| Compound | Method | Shortest distance to an Mo atom at the most stable adsorption site [Å] | Vertical distance above the outermost atom of the clean surface, at the minimum-energy site [Å] | Bader partial charge at the energetically preferred site [e] | abs(μ_spin) on the adatom (Hirshfeld, lowest site) [μ_B] |
|---|---|---|---|---|---|
| one Ta adatom on the Mo(110) surface biaxially compressed by 1.5% | r²SCAN+rVV10 | 2.49 | 1.92 | 0.27 | 0.00 |